Within PBE+SOC, B2 MnNi [Pm$\bar{3}$m] is found to have a density of states within about 0.2 eV of the Fermi level of 0.739 states/eV per atom, a mean Fermi velocity of 2.942 10⁵ m/s and a largest spin moment on one atom of 3.394 μB.
Within GGA-PBEsol, cubic PdAu [Pm$\bar{3}$m] is found to have a density of 15.94 g/cm³, a mean distance to the nearest neighbour of 2.738 Å, a lattice constant a of 3.162 Å and a mean distance from the Au site to its 8 nearest neighbours of 2.738 Å.
MgCoO2 [Pmn21] (-1% biaxial strain in the (010) plane) was studied in PET-OMat-S (machine-learned potential), where its energy relative to the unstrained cell equals 1.077 meV/atom and its mean in-plane stress, positive in tension equals -1.437 GPa.
monoclinic GePb$_{5}$C$_{5}$Sn [Cm] was studied in GGA-PBEsol, where its formation energy equals 1.2 eV/atom.
Within EAM (force field), hexagonal close-packed Ru ((10$\bar{1}$0) biaxial strain, ε = -0.8%) is found to have a lowest optical phonon at the zone centre (negative if imaginary) of 143.3 cm⁻¹.
Within MACE-MPA-0 (machine-learned potential), tetragonal Hf$_{2}$Ag [I4/mmm] (at 3 GPa) is found to have a volume of 20 Å³/atom.
rock-salt PbSe [Fm-3m] (+1% biaxial strain in the (111) plane) was studied in GW (G₀W₀@LDA), where its calculated smallest direct gap equals 0.580 eV. As measured, unstrained PbSe (rocksalt, Fm-3m) has a smallest direct gap of 0.29 eV (300 K, direct).
trigonal Co$_{4}$Rh$_{3}$Al$_{7}$ [P3m1] was studied in GGA-PBE, where its density of states within about 0.4 eV of the Fermi level equals 0.833 states/eV per atom, its spin polarisation near the Fermi level equals -22.97 % and its largest spin moment on one atom equals 1.343 μB.